Calculated properties

Q: What does r2SCAN give for Au4InSb3 (Cmmm, orthorhombic)?
A: The volume per atom is 23 Å³/atom.

Task: estimate the r2SCAN result for neutral oxygen in an interstitial position (O_i) in Co3GaGe2 (P6/mmm, hexagonal) (36-atom cell) (remark: doubtful).
Answer: N(E) within ~0.4 eV of EF 0.555 states/eV per atom, spin polarisation near the Fermi level -14.93 %, M_tot per cell 2.933 μB and maximum local spin moment 0.998 μB

Task: estimate the LAK result for P substituting for O in MgHOF (Pnma) (1 in 8).
Answer: M_tot per cell 1 μB and maximum local spin moment 0.384 μB

Q: What does BEEF-vdW give for copper at the tin position (Cu_Sn) in Sn2TiO4 (P4_2/mbc, tetragonal) (1 in 8) (remark: doubtful)?
A: The M_tot per cell is 0.491 μB and the maximum local spin moment is 0.304 μB.

Q: What does vdW-DF2 give for a (101) slab of Ti3Ru2Au (P4/mmm, tetragonal) (11.6 Å film)?
A: The calculated E_gap is 0.0 eV.

Q: What does rev-vdW-DF2 give for neutral ruthenium on the iridium site (Ru_Ir) in WMoRu4Ir2 (Amm2, orthorhombic) (32-atom cell)?
A: The N(E) within ~0.4 eV of EF is 0.741 states/eV per atom.

Task: estimate the PBEsol result for aluminum at the germanium position (Al_Ge) in CoNi3GeSi3 (R3, rhombohedral) (1 in 4).
Answer: N(E) within ~0.4 eV of EF 0.345 states/eV per atom

Task: estimate the PBEsol result for a (110) slab of KAgC2 (P4/mmm, tetragonal) (12.0 Å film).
Answer: electron affinity (EA) 2.9 eV

Q: What does rev-vdW-DF2 give for a neutral vacancy on the hafnium sublattice (V_Hf) in Hf2Sn3S10 (P-3m1, trigonal) (45-atom cell, from the pure elements) (remark: doubtful: it includes the strain energy of another functional's geometry)?
A: The ΔEf is 7.6 eV.

Q: What does r2SCAN give for a neutral vacancy on the zinc sublattice (V_Zn) (site 1 of 3) in Ba4Zn3Ge (Pmm2, orthorhombic) (32-atom cell)?
A: The N(E) within ~0.4 eV of EF is 0.871 states/eV per atom.

Q: What does HSE06+D3 give for a sheet of CeH2P2O6 (P-3m1) (1 layer)?
A: The electron affinity (EA) is 4.4 eV.

Q: What does PBEsol give for tin at the germanium position (Sn_Ge) in Cs2GeClBr5 (I4mm, tetragonal) (1 in 4)?
A: The substitution energy is -1.0 eV.

Q: What does r2SCAN give for a neutral vacancy on the boron sublattice (V_B) in Sc2HfB6 (P6/mmm, hexagonal) (27-atom cell, from the pure elements)?
A: The ΔEf is 3.8 eV.

Task: estimate the PBEsol result for the (110) surface of BiTeS (C2/m) (8.2 Å film).
Answer: mean NN distance 2.687 Å, z_max − z_min of the slab's atomic positions 6.503 Å and minimum interatomic distance 2.554 Å

Task: estimate the TASK result for a neutral vacancy on the arsenic sublattice (V_As) in CsRb2Au3As2 (R-3m, rhombohedral) (32-atom cell) (remark: doubtful).
Answer: M_tot per cell 0.998 μB

Task: estimate the optB86b-vdW result for a (0001) film of Fe2Al (about 10 Å thick ({111} on the underlying cubic axes), with Co for the outermost Fe).
Answer: work function φ 4.3 eV

Task: estimate the HSE06 result for a (001) slab of Pt6Ni5P (Immm, orthorhombic) (11.5 Å film) (remark: doubtful: the run may have ended in a false, metastable or unconverged electronic or spin state).
Answer: magnetic moment per atom 0.6 μB per atom

Task: estimate the r2SCAN result for a neutral vacancy on the sulfur sublattice (V_S) in Cs2Au2SnS4 (Fddd, orthorhombic) (36-atom cell).
Answer: average nearest-neighbor outward relaxation at the defect site -0.216 Å and maximum change in position of a host atom 0.553 Å

Q: What does PBEsol give for a neutral vacancy on the chromium sublattice (v_Cr) (next to 4 Cr and 4 V) in VCr2Mn (F-43m, cubic) (32-atom cell, from the pure elements)?
A: The ΔEf is 2.1 eV.

Q: What does r2SCAN give for a (11-20) slab of AlBiS2 (R-3m, rhombohedral) (10.5 Å film)?
A: The electron affinity (EA) is 4.5 eV.

Task: estimate the r²SCAN+rVV10 result for MgLa4Ru (F-43m, cubic) (remark: doubtful: it includes the strain energy of another functional's geometry).
Answer: E_form -0.2 eV atom⁻¹

Task: estimate the HSE06 result for a (100) film of Pt2AgZn2 (about 7 Å thick (on the ordered crystal's own axes), with Pd for the outermost Pt).
Answer: calculated E_gap 0.0 eV

Q: What does PBEsol give for a (100) slab of In2Te (Cmcm, orthorhombic) (4.3 Å film) (remark: doubtful)?
A: The N(E) within ~0.2 eV of EF is 0.316 states/eV per atom.

Task: estimate the WC result for Pt3AuZn4 (P4/mmm, tetragonal).
Answer: N(E) within ~0.2 eV of EF 0.235 states/eV per atom